Calculations on the reaction C6H5FN* + H* → FC6H4NH2 at a full inhibitor layer of FC6H4NH2 (bound by FC6H4NH2 + OH* → C6H5NF* + H2O; 3.3 per nm²) on amorphous HfO2 with 6.7 OH per nm² (1.19 nm² cell) with r2SCAN+rVV10 (remark: one patch of a glass that a learned potential made) yield a d_TS(H–N) of the bond formed in the reaction of 1.36 Å, an O–H separation at the saddle point for the bond that breaks of 1.24 Å and a minimum possible magnitude of the transition state's imaginary frequency of 1264 cm-1. With r2SCAN+rVV10, we obtain for the reaction RuCpEt(CO)2 → C9H9O2Ru* + H* (by C-H scission, with the H going to the surface's N; RuCpEt(CO)2 = dicarbonyl(cyclopentadienyl)(ethyl)ruthenium) on clean TiN(100) (in-plane cell area 1.16 nm²) a d_TS(H–N) of the bond formed in the reaction of 1.31 Å, a C–H separation at the saddle point for the bond that breaks of 1.45 Å and a minimum possible magnitude of the transition state's imaginary frequency of 1332 cm-1. With r2SCAN+rVV10, we obtain for the reaction Ru(EtCp)2 → C14H17Ru* + H* (by C-H scission, with the H going to the surface's N; Ru(EtCp)2 = bis(ethylcyclopentadienyl)ruthenium) on β-Mo2N-type W2N(001), tetragonal, bare (in-plane cell area 1.46 nm²) (remark: crowded by its periodic images; the slab has a lower form) a d_TS(H–N) of the bond formed in the reaction of 1.16 Å, a C–H separation at the saddle point for the bond that breaks of 1.66 Å and a minimum possible magnitude of the transition state's imaginary frequency of 664 cm-1. Calculations on the reaction Mo(PhEt)2 → C16H19Mo* + H* (by C-H scission, with the H going to the surface's N; Mo(PhEt)2 = bis(ethylbenzene)molybdenum) on bare cubic TaN(100), distorted (1.54 nm² cell) with r2SCAN+rVV10 (remark: a structure isn't fully relaxed; the ideal slab's distortion is peculiar to this cell) yield a d_TS(H–N) of the bond formed in the reaction of 1.39 Å, a C–H separation at the saddle point for the bond that breaks of 1.51 Å and a minimum possible magnitude of the transition state's imaginary frequency of 1476 cm-1.